Simulation summary

Q: What does r²SCAN+rVV10 give for O at an interstitial site near the interface between the WS2 monolayer and its amorphous HfO2 overlayer (0.1 Å into the monolayer WS2 from interface 1, bonded to 1 S at charge 0, bonded to 1 H + 1 Hf at charge -2) (remark: one site in one model; one charge is only metastable; the defect moves or rebonds away from this site; its depth differs with its charge; the same calculation in HSE06 missed its lab check)?
A: The CTL (-1/-2) referenced to the VBM of single-layer WS2 is -0.10 eV.